| crystal | system | method | result |
|---|---|---|---|
| the gas-phase protolysis TaH2Br3 + H2 → TaH3Br2 + HBr | - | ωB97X-D3(BJ) | Ta-H distance (new bond, first product) 1.74 Å; Mayer bond order between the newly bonded Ta and H atoms in the first product 0.97; Hirshfeld charge q(Ta) in the first product 0.46 e; d(H–Br) of the new bond in the second product 1.42 Å; Mayer bond order of the new H-Br bond in the second product 0.99 |
| transition state of the gas-phase silylation TaH3Cp2 + Si2H6 → TaH2(SiH3)Cp2 + SiH4 | singlet path | ωB97X-D3(BJ) | breaking Ta–H bond length 1.77 Å; Mayer bond index of the breaking Ta···H bond 0.67; breaking Si–Si bond length 2.43 Å; Si-Si Mayer bond order (breaking bond) 0.78; length of the developing tantalum–silicon bond 3.06 Å; forming-bond Ta-Si Mayer BO 0.34 |
| gas-phase insertion TaH3Cp2 + SiCl2 → TaH2(SiHCl2)Cp2 | - | ωB97X-D3(BJ) | d(Ta-H) for the reacting bond of reactant 1 1.77 Å; Mayer bond order in reactant 1 of the Ta–H bond involved in the reaction 0.92; q(Ta) (Hirshfeld, reactant 1) 0.25 e |